When a surface Rh atom (bonded to 9 Rh, and to Zn of the adsorbate; level with the adsorbate-free surface's top heavy atom; one of 3 alike) beside the adsorbed product of the step ZnEt* → Zn* + Et* (earlier: ZnEt2 dissociates at its bond to Et) on clean Rh(111) (at a coverage of 1.01/nm²) is calculated with r2SCAN ΔSCF on r2SCAN+rVV10 geometries (remark: its lab check passed, but had no case like this; the product may have lower forms), the Rh 3d5/2 core-level binding energy (CLBE, Fermi-level reference, aligned to one measured peak) is 306.77 eV, the E$_{B}$(Rh 3d5/2) − E$_{B}$(substrate Rh 3d5/2) is -0.45 eV, the ΔBE_initial(Rh 3d5/2) vs. substrate peak is -0.54 eV and the final-state (screening) contribution to the Rh 3d5/2 binding energy shift from the substrate line is 0.09 eV.